First-principles data

monoclinic ZrO2 (space group P21/c), Sc on Zr's site next to interstitial H, charge -1, spin 1/2, about C1 symmetry
functional: DD-PBE0 on HSE06 geometries
remark: this charge is never the stable one
total hydrogen spin population: 0.06 electrons
total oxygen spin population: 0.27 electrons
total scandium spin population: 0.01 electrons
total zirconium spin population: 0.67 electrons

hexagonal La2O3 (space group P-3m1), Zr on La's site next to interstitial H, charge +1, spin 1/2, about C1 symmetry
functional: hybrid DFT (HSE06)
remark: this charge is never the stable one
total hydrogen spin population: 0.34 electrons
total lanthanum spin population: 0.10 electrons
total oxygen spin population: 0.27 electrons
total zirconium spin population: 0.29 electrons